Computed values

RhPt2Sn4 (10-11) surface (R-3m, No. 166), 3.6-Å-thick slab; r2SCAN meta-GGA (remark: doubtful: the k-mesh, or the interpolation on it, may be too coarse); density of states within about 0.2 eV of the Fermi energy: 0.581 states/eV per atom